{"formula": "rhombohedral KBiSeTe", "sg": "R3m", "xc": "DFT-HSE06", "computed smallest direct gap [eV]": 1.970}
{"formula": "orthorhombic FeS₂", "sg": "Pnnm", "case": "in the FeSe₂ lattice", "xc": "r2SCAN+rVV10", "computed smallest direct gap [eV]": 1.264}
{"formula": "Li6AsSb", "sg": "P-6m2", "xc": "DFT-HSE06", "computed smallest direct gap [eV]": 2.224, "hole mass (harmonic mean over directions) [m_e]": 0.407}
{"formula": "C9H11ClN2O", "sg": "P-1", "xc": "rVV10", "computed smallest direct gap [eV]": 2.695}